r2SCAN+rVV10 predicts that the reaction InMe3 → InMe2* + Me* (dissociative adsorption) on bare Ge(100), with buckled dimers (p(2×2)) (1.28 nm² cell) (remark: this method missed its lab check on barriers; no saddle was found) has an activation barrier (from the start of the path) of 0.00 eV.
rev-vdW-DF2//r2SCAN+rVV10 predicts that the reaction O-SiHCl2* + N2O → O-SiCl2(OH)* + N2 (oxidant's insertion; following O-H* + SiHCl3 → O-SiHCl2* + HCl; the grafted Si is bonded to one O of the surface) on α-cristobalite SiO2(101) slab with 4.9 single Si–OH groups per square nanometer of surface (1.63 nm² cell) (remark: not checked against measurements) has an activation barrier (from the adsorbed state) of 1.91 eV, a transition-state energy (relative to the separated reactants) of 1.68 eV, a reverse barrier (from the adsorbed products) of 5.31 eV and an overall barrier (largest rise from any state to a later one, desorption included) of 1.91 eV.